Computed values

DFT-HSE06 predicts that a vacancy on the Ga sublattice in luzonite-type InGa$_3$N$_4$ (remark: further charges may be stable) has a (+/2−) CTL above the VBM of 1.59 eV and a (+/2−) CTL below the CBM of 0.55 eV.

DFT-HSE06 predicts that a vacancy on the As sublattice in Ge$_2$SiAs$_3$ (C2/m, no. 12) (crystallographic site 4i, (x, y, z) = (0.34, 0, 0.95)) has a (0/−) CTL above the VBM of 0.43 eV, a (0/−) CTL below the CBM of 0.67 eV, a (−/2−) CTL above the VBM of 0.92 eV and a (−/2−) CTL below the CBM of 0.18 eV.

r²SCAN with HSE06 band edges gives substitutional Nb on the Zr site in MgZrN$_2$ (R$\bar{3}$m, no. 166) a (+/0) CTL above the VBM of 2.04 eV and a (+/0) CTL below the CBM of 0.00 eV.

DFT-HSE06 predicts that a Hf–Hf defect pair (Hf$_{Al}$–Hf$_{Al}$) in rhombohedral perovskite LaAlO$_3$ (remark: the host may rearrange around Hf_Al–Hf_Al(-1); the host may rearrange around Hf_Al–Hf_Al(-2); at or just beyond a band edge in HSE06) has a (−/2−) CTL above the VBM of 5.49 eV and a (−/2−) CTL below the CBM of -0.02 eV.

DD-RSH-CAM predicts that a vacancy on the O sublattice in alpha-SrSiO$_3$ (Wyckoff position 8f (0.22, 0.41, 0.38)) (remark: further charges may be stable) has a (2+/+) CTL above the VBM of 3.75 eV and a (2+/+) CTL below the CBM of 5.18 eV.

DD-RSH-CAM gives substitutional Li on the Ca site in lime (CaO) (remark: further charges may be stable) a (+/0) CTL above the VBM of 1.49 eV and a (+/0) CTL below the CBM of 5.58 eV.

DD-RSH-CAM gives a Ti self-interstitial in LiNbO3-type ZnTiO$_3$ (R3c, no. 161) a (4+/3+) CTL above the VBM of 3.83 eV, a (4+/3+) CTL below the CBM of 1.85 eV and a (3+/2+) CTL above the VBM of 4.18 eV.

DFT-HSE06 predicts that interstitial In in ScInSe2 (R3m) has a (0/−) CTL above the VBM of 0.00 eV and a (0/−) CTL below the CBM of 0.40 eV.

DFT-HSE06 predicts that Te vacancy in Cd5TeSe4 (P3m1) (site 1a at 0 0 0.92) (remark: further charges may be stable) has a (2+/0) CTL above the VBM of 0.35 eV and a (2+/0) CTL below the CBM of 0.51 eV.

DFT-HSE06 gives interstitial H in AgCuZnSiTe4 (I-4) a (+/−) CTL above the VBM of 0.27 eV and a (+/−) CTL below the CBM of 0.71 eV.

r²SCAN with HSE06 band edges predicts that substitutional S on the F site in hexagonal RbMgF$_3$ (P6$_3$/mmc, no. 194) (12k position, fractional coordinates 0.17, 0.33, 0.58) (remark: further charges may be stable) has a (3+/2+) CTL above the VBM of 1.16 eV.

r²SCAN+rVV10 with HSE06 band edges gives a vacancy on the Sn sublattice in SnGe$_7$Te$_8$ (R3m, no. 160) (remark: Its formation energy is below zero at every Fermi level, so either the crystal takes up this defect in bulk, or a competing phase that would limit it isn't listed) a (0/−) CTL above the VBM of 0.00 eV, a (0/−) CTL below the CBM of 0.55 eV, a (−/2−) CTL above the VBM of 0.00 eV and a (−/2−) CTL below the CBM of 0.55 eV.